{"formula": "α-cristobalite SiO₂(101) surface with 4.9 single silanols/nm²", "case": "etch step (*O)3SnF + HF(g) + H2O(g) → (*O)2SnF2···*OH + H2O(g) (HF adding across the Sn-O back bond, with H2O as the proton's relay; Sn in place of the reacting Si atom), 1.63 nm² surface cell", "xc": "HSE06-D3(BJ)//r2SCAN+rVV10 with a ωB97M-V cluster correction", "remark": "r2SCAN+rVV10 missed its lab check on barriers; no saddle was found; the barrier from the intact adsorbed state is unknown", "overall barrier height (greatest energy of any state above any preceding one, desorption steps included) [eV]": 0.73}